* Sr2GaNbO6 [I4/m], at 300 K: r²SCAN lattice thermal conductivity within one 100 nm grain (a) 3.0 W/(m K), lattice thermal conductivity within one 100 nm grain (b) 3.0 W/(m K), lattice thermal conductivity within one 100 nm grain (c) 3.6 W/(m K)
* K$_2$ScSi$_4$O$_{10}$F [I4/m], at 300 K: r²SCAN lattice thermal conductivity within one 100 nm grain (a) 1.7 W/(m K), lattice thermal conductivity within one 100 nm grain (b) 1.7 W/(m K)
* calcium tartrate [C222$_1$], at 300 K: r²SCAN lattice thermal conductivity within one 100 nm grain (a) 2.1 W/(m K), lattice thermal conductivity within one 100 nm grain (b) 1.9 W/(m K)
* BaHf$_4$(PO$_4$)$_6$ [R$\bar{3}$], at 300 K: r²SCAN lattice thermal conductivity within one 100 nm grain (a) 1.1 W/(m K), lattice thermal conductivity within one 100 nm grain (b) 1.1 W/(m K)
* K$_2$AuPO$_4$ [P2$_1$/m], at 300 K: r²SCAN lattice thermal conductivity within one 100 nm grain (c) 1.0 W/(m K)
* NbP$_4$O$_{12}$ [C2/c], at 600 K: r²SCAN lattice thermal conductivity within one 100 nm grain (a) 1.8 W/(m K), lattice thermal conductivity within one 100 nm grain (b) 1.3 W/(m K), lattice thermal conductivity within one 100 nm grain (c) 1.2 W/(m K)
* LiAlB$_2$O$_5$ [C2/c], at 300 K: r²SCAN lattice thermal conductivity within one 100 nm grain (a) 2.2 W/(m K), lattice thermal conductivity within one 100 nm grain (b) 2.3 W/(m K), lattice thermal conductivity within one 100 nm grain (c) 2.9 W/(m K)
* Rb$_6$Si$_2$O$_7$ [P2$_1$/c], at 300 K: r²SCAN lattice thermal conductivity within one 100 nm grain (a) 0.69 W/(m K)
* strontium sulfate [P6$_4$22], at 600 K: r²SCAN lattice thermal conductivity within one 100 nm grain (c) 2.2 W/(m K)
* RbCr(SO$_4$)$_2$ [P$\bar{3}$], at 600 K: r2SCAN+U lattice thermal conductivity within one 100 nm grain (a) 1.7 W/(m K), lattice thermal conductivity within one 100 nm grain (b) 1.7 W/(m K)
* β-lithium sulphate [P2$_1$/c], at 300 K: r²SCAN lattice thermal conductivity within one 100 nm grain (a) 3.3 W/(m K), lattice thermal conductivity within one 100 nm grain (b) 4.8 W/(m K), lattice thermal conductivity within one 100 nm grain (c) 3.3 W/(m K)
* Ca2VO3(AsO4) [Cm], at 300 K: r²SCAN lattice thermal conductivity within one 100 nm grain (a) 3.6 W/(m K), lattice thermal conductivity within one 100 nm grain (b) 2.7 W/(m K), lattice thermal conductivity within one 100 nm grain (c) 3.0 W/(m K)
* magnesium fluorosulfate [P$\bar{3}$], at 300 K: r2SCAN+rVV10 lattice thermal conductivity within one 100 nm grain (a) 2.6 W/(m K), lattice thermal conductivity within one 100 nm grain (b) 2.6 W/(m K), lattice thermal conductivity within one 100 nm grain (c) 0.78 W/(m K)
* MgPt$_3$(SO$_4$)$_6$ [R3], at 300 K: r²SCAN lattice thermal conductivity within one 100 nm grain (a) 1.1 W/(m K), lattice thermal conductivity within one 100 nm grain (b) 1.1 W/(m K), lattice thermal conductivity within one 100 nm grain (c) 0.95 W/(m K)
* KBS$_2$O$_8$ [P4/ncc], at 600 K: r²SCAN lattice thermal conductivity within one 100 nm grain (c) 2.4 W/(m K)
* Sr2(CN2)Cl2 [C2/m], at 600 K: r²SCAN lattice thermal conductivity within one 100 nm grain (a) 2.3 W/(m K), lattice thermal conductivity within one 100 nm grain (c) 1.6 W/(m K)
* Cs3(B12H12)Cl [R-3m], at 300 K: r²SCAN lattice thermal conductivity within one 100 nm grain (a) 0.42 W/(m K), lattice thermal conductivity within one 100 nm grain (b) 0.42 W/(m K), lattice thermal conductivity within one 100 nm grain (c) 0.45 W/(m K)
* ScNb3(PO4)6 [R3], at 300 K: r²SCAN lattice thermal conductivity within one 100 nm grain (a) 1.7 W/(m K), lattice thermal conductivity within one 100 nm grain (b) 1.7 W/(m K), lattice thermal conductivity within one 100 nm grain (c) 1.5 W/(m K)
* DyNi(SO4)(OH)3 [Pnma], 300 K: r2SCAN+U lattice thermal conductivity within one 100 nm grain (c) 0.93 W/(m K)
* zinc molybdate [P$\bar{1}$], at 300 K: r²SCAN lattice thermal conductivity within one 100 nm grain (a) 1.4 W/(m K), lattice thermal conductivity within one 100 nm grain (c) 1.2 W/(m K)
* α-quartz beryllium fluoride [P3$_1$21], at 300 K: r²SCAN lattice thermal conductivity within one 100 nm grain (a) 2.6 W/(m K), lattice thermal conductivity within one 100 nm grain (b) 2.6 W/(m K), lattice thermal conductivity within one 100 nm grain (c) 4.6 W/(m K)